Simulation summary

rhombohedral SrAs₂Sc₂O₇ in No. 155 / AM05 (remark: doubtful: it includes the strain energy of another functional's geometry) / formation energy: -2.38 eV/atom
tetragonal lanthanum titanium nitride LaTiN₂ in No. 123, lattice fixed to that of LaMoN₂ / vdW-DF-C09 / D(E) averaged from about 0.2 eV below to about 0.2 eV above EF: 0.502 states/eV per atom / average Fermi velocity: 2.756 10⁵ m/s
tetragonal Mo-Cu-Al compound MoCu₂Al in No. 99 / rSCAN / average volume per atom: 13.2 Å^3/atom
Cu3Ir4Ge2 in P-3m1, on the lattice of Cu3Co4Ge2 / DFT (r2SCAN) / lowest q = 0 optical phonon frequency ν_opt (minus sign if imaginary): 102.8 cm⁻¹